Calculated properties

URhGa5 in P4/mmm by r2SCAN -> N(EF) with SOC 0.23 per eV per atom
MgPd7As2Te2 in I4/mmm by r2SCAN -> Te 5s orbital occupancy per atom 1.8, band center ε_5s − EF of occupied Te states -11.58 eV, Te 5p orbital occupancy per atom 4.1, band center ε_5p − EF of occupied Te states -3.38 eV
C12H14N2O2S in P21 by r2SCAN+rVV10 -> ⟨V_Bader⟩(C) 9.0 Å3, ⟨V_Bader⟩(H) 5.8 Å3, ⟨V_Bader⟩(O) 15.1 Å3, ⟨V_Bader⟩(N) 11.6 Å3, ⟨V_Bader⟩(S) 30.5 Å3
Ba2GdAlSe5 in P-1 by r2SCAN+rVV10 -> maximum spin moment within an atomic sphere 6.98 μB
BaCaMgSn2 in I-4m2 by r2SCAN -> ε2^inter(0.5 eV) 12, ε2^inter(0.75 eV) 12, ε2^inter(1 eV) 12, ε2^inter(1.25 eV) 24, ε2^inter(1.5 eV) 15, ε2^inter(2 eV) 16
AgScPaS4 in Imma by r2SCAN -> electron band mass 0.52 m_e
spinel MnO2 by r2SCAN+U -> ⟨V_Bader⟩(Mn) 6.8 Å3, ⟨V_Bader⟩(O) 13.0 Å3
YSc in Pmma by r2SCAN -> formation energy 0.03 eV per atom